First-principles data

InGa₂AlSb₄ (I4̄2m, tetragonal), B substitutional on Al, site fraction 1/5
functional: HSE06
remark: doubtful: it includes the strain energy of another functional's geometry
substitution energy E_sub: 1.88 eV

Au₄In₃Sn₃ (P3m1, trigonal)
functional: HSE06
electronic DOS in a window of about ±0.4 eV centered on the Fermi energy: 0.320 states/eV per atom

ErMn₂Si₂ (I4/mmm, tetragonal)
functional: r²SCAN
magnetic moment per atom: 1.40 μB/atom

Sb₄SeTe₅ (P2/m, monoclinic), two-dimensional crystal, 2-layer
functional: r2SCAN+D3(BJ)
cleavage energy: 0.33 J m-2